Calculated properties

Task: estimate the r²SCAN result for Ir$_7$VN$_{16}$ (P1, #1).
Answer: density 12.28 g/cm³, energy above competing phases 350 meV/atom, cohesive energy 5.22 eV/atom and states at Fermi level 0.18 per eV per atom

Q: What does rVV10 give for Th$_2$GeI$_2$(0001) surface (R-3m, #166)?
A: The surface energy is 0.15 J/m².